Crystal; Case; Method; Remark; Average Bader charge of surface O_3c [e]; Average bond length d_avg between surface OH and its 1 coordinating cation [Å]; ⟨q_Bader⟩ of μ_1-OH at the surface [e]
isolated slab with 8 metal-atom layers built from bulk P21/c HfO₂ in the (110) orientation; 3 NH₃ adsorbed on each surface per 38 Å² cell; r2SCAN+rVV10; not checked against measurements; -1.31; 2.05; -0.71